Calculations on the yttrium indium molybdenum oxide YInMo$_2$O$_8$ (P$\bar{3}$m1) with r²SCAN+U yield a valence-band separation E$_{v1}$ − E$_{v2}$ of 1.11 eV. Calculations on the potassium lead antimonide KPbSb (P6$_3$mc) with r²SCAN+rVV10 yield a valence-band separation E$_{v1}$ − E$_{v2}$ of 0.53 eV. Calculations on the sodium thallium aluminum fluoride NaTl$_2$Al$_3$F$_{12}$ (R$\bar{3}$m) with DFT-r2SCAN yield a valence-band separation E$_{v1}$ − E$_{v2}$ of 0.00 eV. With DFT-r2SCAN, we obtain for the barium lanthanum niobium oxide Ba$_2$LaNbO$_6$ (Fm$\bar{3}$m) a valence-band separation E$_{v1}$ − E$_{v2}$ of 0.00 eV. With DFT-r2SCAN, we obtain for the barium scandium fluoride BaScF$_5$ (C2/c) a valence-band separation E$_{v1}$ − E$_{v2}$ of 0.00 eV. With DFT-r2SCAN, we obtain for the silver scandium selenide AgScSe$_2$ (P2$_1$2$_1$2$_1$) a valence-band separation E$_{v1}$ − E$_{v2}$ of 0.23 eV. With DFT-r2SCAN, we obtain for the calcium palladium oxide CaPdO$_3$ (P2$_1$/m) a valence-band separation E$_{v1}$ − E$_{v2}$ of 0.12 eV. With r²SCAN+rVV10, we obtain for C$_{22}$H$_{24}$CdCl$_2$N$_8$O$_2$S$_2$ (P$\bar{1}$) a valence-band separation E$_{v1}$ − E$_{v2}$ of 0.00 eV. With DFT-r2SCAN, we obtain for the rubidium lithium aluminum hydride Rb$_2$LiAl$_3$H$_{12}$ (R$\bar{3}$m) a valence-band separation E$_{v1}$ − E$_{v2}$ of 0.00 eV. Calculations on the calcium gold fluoride CaAu$_2$F$_{12}$ (P$\bar{4}$m2) with r²SCAN+rVV10 yield a valence-band separation E$_{v1}$ − E$_{v2}$ of 0.00 eV. With DFT-r2SCAN, we obtain for the strontium zirconium titanium oxide Sr$_3$ZrTi$_2$O$_9$ (C2/m) a valence-band separation E$_{v1}$ − E$_{v2}$ of 0.00 eV. With r²SCAN+rVV10, we obtain for Rb4SiSe4 (P42/nmc) a valence-band separation E$_{v1}$ − E$_{v2}$ of 0.00 eV.